Simulation summary

According to RPBE on r2SCAN geometries, a recoiling B atom in boron nitride (hexagonal BN structure, atom with 3 N neighbours, 192 atoms at 0 K, lattice from r2SCAN+rVV10, recoil direction [0.82 0.18 -1 0.92] (69° from a bond), passing 0.7 Å from the B atom 4.3 Å along the path, one run with a 35.7 eV recoil) (remark: not checked against measurements) has a trajectory's peak potential energy above that of the defect-free crystal of 26.81 eV.